First-principles data

(100) surface of non-polar orthorhombic (Pbcn) HfO2, with water at a chemical potential of -1.0 eV from a free molecule's energy at 0 K, lowest termination found
functional: r²SCAN+rVV10
remark: not checked against measurements
water coverage: 6.7 H2O per nm²

gaseous Cu(hfac)2(thf), hfac: hexafluoroacetylacetonato, thf: tetrahydrofuran
functional: PBE0-D3(BJ)
molecular dipole moment: 3.11 D
highest occupied molecular orbital eigenvalue, ε_HOMO: -7.79 eV
calculated HOMO–LUMO gap: 4.80 eV
ZPE correction to the electronic energy: 667.8 kJ mol⁻¹
standard molar entropy at 298 K: 844 J/(mol K)
harmonic frequency of the strongest IR band: 1203 cm⁻¹

amorphous In-Ga-Zn oxide (In:Ga:Zn = 1:1:4), O atom (bonded to 2 Ga and 1 Zn; 3.30 Å from the defect) at an O vacancy holding one H (charge +1; as H on metal; the missing O was bonded to 1 In, 1 Ga and 2 Zn; nearest metals Ga at 1.9 Å, Zn at 2.0 Å, In at 2.5 Å, Zn at 2.6 Å and Zn at 3.3 Å)
functional: HSE06 on r²SCAN geometries
remark: such values missed their lab check; a learned potential made the glass
C_Q(¹⁷O): 4.44 MHz

amorphous Al2O3 with 7.2 OH per nm², reaction BuNH2 → C4H10N* + H* (by N-H scission; BuNH2 = butylamine), 1.11 nm² cell, gas at 10 Pa
functional: transition-state theory on optB88-vdW//r²SCAN+rVV10
remark: r2SCAN+rVV10 missed its lab check on sticking probabilities; one patch of a glass that a learned potential made; the product can fall back, so it assumes a further step that takes 1 s; the slab has a lower form; with estimated vibrations
log10(r_net / s⁻¹) per site at 150 °C, competing reactions neglected: -13.6
log10(r_net / s⁻¹) per site at 250 °C, competing reactions neglected: -11.1
log10(r_net / s⁻¹) per site at 350 °C, competing reactions neglected: -10.0
log10(r_net / s⁻¹) per site at 450 °C, competing reactions neglected: -10.5

neutral Te atom interacting with a neutral Lu atom in vacuum, Te → Lu (at rest), vs. E_lab, classical scattering on the repulsive part of V(r), lowest state found
functional: scalar-relativistic r²SCAN
remark: not checked against measurements
elastic stopping cross section at 173 eV: 478 eV Å²
elastic stopping cross section at 519 eV: 915 eV Å²
elastic stopping cross section at 1729 eV: 1730 eV Å²
elastic stopping cross section at 5188 eV: 2920 eV Å²

O substituting for one Ru atom 2.3 Å beneath the stepped Ru(10-15) surface, O moves off-site on relaxation
functional: rev-vdW-DF2
remark: metastable, as the impurity lies over 1 eV lower away from the site
vertical position of O above the clean surface's outermost atoms: -3.24 Å
shift of O from its lattice site: 1.00 Å
nearest-neighbor O–Ru distance: 1.98 Å
Bader charge on O: -0.83 e
maximum host-atom displacement: 0.17 Å

amorphous TiO2, reaction Ti-O + HF → Ti-F + H-O of one molecule with one Ti-O bond, at one 2.17 Å bond picked as typical, with the attacked Ti bonded to 6 O, and the leaving O to 3 Ti at angles of 102° and 112° to the bond, in the product
functional: r²SCAN+rVV10
remark: a learned potential made the glass; other bonds change too; the molecule splits at another bond first; the attacked bond doesn't fully break
Ti(attacked)–O(leaving) distance: 2.43 Å
Ti–F distance (attacked atom to the molecule's F): 2.05 Å
distance between the F of the molecule and the transferred H: 2.75 Å
O(leaving)–H(transferred) distance: 1.00 Å

non-crystalline Ga-Zn oxide of metal composition Ga:Zn = 1:5, Zn atom (bonded to 4 O; to 3 O without the defect; 2.74 Å from the defect) at an O vacancy holding one H (charge +1; as H on metal; the missing O was bonded to 4 Zn; nearest metals Zn at 1.7 Å, Zn at 2.1 Å, Zn at 2.7 Å, Zn at 2.7 Å and Ga at 3.2 Å)
functional: DFT-r2SCAN
remark: such values missed their lab check; a learned potential made the glass
electric quadrupole interaction constant C_Q(⁶⁷Zn): -23.8 MHz
EFG tensor asymmetry: 0.84

bare Al(111) slab, surface Al atom (bonded to 7 Al, and to F of the adsorbate; 0.3 Å above the adsorbate-free surface's top heavy atom) beside reacted WF6 (split into F5W (on Al) and F (on Al)), coverage = 0.91/nm2
functional: r²SCAN+rVV10
remark: other products may be lower
shortest Al–Al bond length: 2.83 Å
d_max(Al–Al): 3.01 Å
distance from surface Al to the bonded F atom of the adsorbate: 1.68 Å

reduced-density amorphous InGaZnO4 (ρ = 5.24 g cm⁻³), Ga atom (bonded to 4 O; 2.84 Å from the defect) at an O vacancy (charge +2; the missing O was bonded to 1 In, 1 Ga and 1 Zn; nearest metals In at 2.5 Å, Zn at 2.7 Å, Ga at 2.8 Å, Zn at 3.0 Å and In at 3.1 Å)
functional: LAK on r²SCAN geometries
remark: such values missed their lab check; a learned potential made the glass
gallium-71 quadrupolar coupling C_Q: 24.9 MHz

HfF4 on clean Co(0001), 1.19 intact molecules per nm²
functional: r²SCAN+rVV10
Bader net charge on the adsorbed molecule or its fragments: -0.25 e
work function change upon adsorption: 0.72 eV
modulus of the adsorbate's Hirshfeld-projected spin magnetic moment: 0.10 Bohr magnetons

NiSi (nickel monosilicide) in Pnma, substrate-free layer, 1.17 nm thick, parallel to the (010) plane, 7-atomic-layer slab, ordered F adsorption on the top side at a coverage of 3.5 × 10¹⁴ atoms/cm², conduction along [100] at 300 K
functional: DFT-r2SCAN
remark: not checked against measurements
conductance per unit width in the ballistic limit: 7.83 G₀/nm
area-specific ballistic conductance G_bal/A: 0.520 ×10¹⁵ S/m²
bulk-normalized ballistic conductance per area: 0.803
conductivity relative to bulk at the same constant relaxation time: 0.538
fraction of the adsorbate-free film's ballistic conductance along the same lattice direction: 0.870

amorphous In-Ga-Zn-O (In:Ga:Zn = 4:1:1), In atom (bonded to 6 O at 2.06 to 2.34 Å), quenched structure 3, no defects
functional: DFT-r2SCAN
remark: such values missed their lab check, which had only other elements; a learned potential made the glass
C_Q (e²qQ/h) of ¹¹⁵In: 270 MHz
EFG tensor asymmetry: 0.37

the gas-phase reaction CH2CHCHCCH2 → CH2CHCCCH2 + H
functional: ωB97M(2)//PBE0-D3(BJ)
remark: not checked against measurements
ΔH_298K of reaction: 363.0 kJ mol⁻¹

aqueous cleavage of the Ge-N bond of Ge(OH)3-NHGeH3 (a cluster model of germanium oxynitride) by HF2⁻, 3 added explicit waters, c(etchant) = 1 mol/L, associative path instead of the lowest path located
functional: PBE0-D3(BJ)/SMD//B3LYP-D4
remark: this method missed its lab check
maximum Gibbs energy rise from the reactants or any minimum to a later transition state at 25 °C: 29.0 kJ mol⁻¹

neutral P atom interacting with a neutral Lu atom in vacuum, lowest electronic state found, head-on collision, vs. center-of-mass energy
functional: scalar-relativistic LDA
remark: not checked against measurements
r_min at 1000 eV: 0.564 Å
r_min at 3000 eV: 0.3961 Å

β-ZrF4(-111) slab, reaction Zr(CH3)* + F* + CH4(g) → Zr(CH3)2* + HF(g) at a top Zr atom (originally bonded to 6 F), 1.80 nm² supercell
functional: ωB97M-V//r²SCAN+rVV10
remark: not checked against measurements
reaction energy of the ligand's uptake: 2.93 eV

Ti segregant at the N-terminated Mo(110)/TiN(111) coincidence interface, solute coverage 1 atom per 0.98 nm², 14:13 coincidence cell, 0.8° rotation, TiN strained 0.2% and -2.7%
functional: RPBE
remark: not checked against measurements; an idealized interface, with no sites tried inside the TiN
segregation energy at the preferred site with respect to the substitutional position in bulk Mo (negative = exothermic): -1.17 eV

SiGe (F-43m) with Sb on 3.12% of the Ge sites (7.3×10²⁰ cm⁻³), ordered alloy, periodic array of neutral dopants, at the undoped r2SCAN lattice, no spin-orbit coupling
functional: DFT-r2SCAN
remark: the same calculation in HSE06 missed its lab check
electron effective mass from the plasma frequency (undoped host, rigid bands, same n): 0.370 m_e
rigid-band unscreened plasma energy of the pristine host at equal electron density: 1.65 eV

NaCl (table salt) in Fm-3m, (110) cleavage, cleaved between atomic layers 1.98 Å apart, each surface terminated by both Na and Cl
functional: DFT-r2SCAN
remark: on a k-mesh that may miss the band edges
calculated E_g with the two halves rigidly pulled apart by 1.05 Å: 5.28 eV
calculated E_g with the two halves rigidly pulled apart by 1.4 Å: 5.07 eV
calculated E_g with the two halves rigidly pulled apart by 1.9 Å: 4.85 eV
calculated E_g with the two halves rigidly pulled apart by 2.6 Å: 4.70 eV
calculated E_g with the two halves rigidly pulled apart by 3.6 Å: 4.70 eV

4H-silicon carbide, vanadium dopant on a C site, polytype 4H, site C(k), defect charge +3, V relaxed off-site (akin to interstitial + adjacent vacancy), scattering by free carriers excluded, direction-averaged
functional: r²SCAN + T-matrix and Boltzmann transport
remark: this method missed its lab check on dopants that give free carriers; the defect's scattering is probably a little low
defect concentration at which κ_latt(300 K) is 10% below its defect-free value: 1.9e+18 cm^-3
defect concentration at which κ_latt(300 K) is 50% below its defect-free value: 3.4e+19 cm^-3

Fe in Im-3m, in tension along [111], other stresses relaxed
functional: DFT-PBEsol
remark: this method missed its lab check; functionals differ widely for this metal; in PBEsol an instability sets in before the peak
ideal strength in tension (first peak of the true stress vs. strain curve): 32.8 GPa
ideal strength normalized by Young's modulus: 0.098

gas-phase ion-pair formation e⁻ + NHiPr → NiPr⁺ (rearranged) + H⁻ + e⁻, parent molecule: isopropylaminyl radical
functional: PBE0-D3(BJ)//ωB97X-D3(BJ)
remark: not checked against measurements
thermodynamic threshold (T = 0 K): 9.32 eV

InMe3 adsorbed on bare β-Si3N4(0001), coverage 0.67 per nm², intact
functional: RPBE-D3//r²SCAN+rVV10
remark: not checked against measurements; partly dissociated, with a bond stretched by over 18%; the surface is metastable, as it has a lower form; at best metastable, as a reacted form is lower in r2SCAN+rVV10
adsorption energy, negative when adsorption is favourable: -2.77 eV